First-principles data

LDA run on Hf2Zn3 (001) surface [No. 63], thickness t = 8.4 Å finished: work function = 4.53 eV
GGA-PBEsol run on BaAu2Si [No. 141] finished: lowest optical phonon at the zone centre (negative if imaginary) = 25.94 cm⁻¹